{"compound": "SrCu3Al2", "space_group": "P6/mmm, no. 191", "method": "PBEsol+D3(BJ)", "DOS within ~0.2 eV of EF [states/eV per atom]": 0.509}
{"compound": "cobalt", "space_group": "Fm-3m, no. 225", "system": "under uniaxial strain of -1% in the [001] direction", "lab value": "unstrained Co (A1, Fm-3m): band gap 0 eV (metallic, no gap)", "method": "DFT (LDA)", "calculated band gap [eV]": 0.00}
{"compound": "CoAl7", "space_group": "Fm-3m, no. 225", "method": "RPA@PBEsol", "remark": "doubtful: it includes the strain energy of another functional's geometry", "formation energy [eV/atom]": -0.04}
{"compound": "PtS2F2", "space_group": "C2/m, no. 12", "system": "at 3 GPa", "method": "optB88-vdW", "DOS within ~0.2 eV of EF [states/eV per atom]": 0.466}
{"compound": "MgCo4In3", "space_group": "P4/mmm", "method": "TM", "remark": "doubtful: it includes the strain energy of another functional's geometry", "formation energy [eV/atom]": 0.05}
{"compound": "beta-ditantalum nitride", "system": "under uniaxial strain of -1.2% in the [1-100] direction", "method": "PET-MAD-S 1.6 (machine-learned potential)", "E_strain [meV per atom]": 1.475, "longitudinal stress in uniaxial tension (+) or compression (−) [GPa]": -2.991}
{"compound": "BaMgS2", "space_group": "Pmmn, no. 59", "method": "MACE-MPA-0 (machine-learned potential)", "volume [Å³ per atom]": 26.0}
{"compound": "Ni2PtCu4Al3", "space_group": "P3m1", "system": "at 16 GPa", "method": "SG4", "calculated band gap [eV]": 0.00}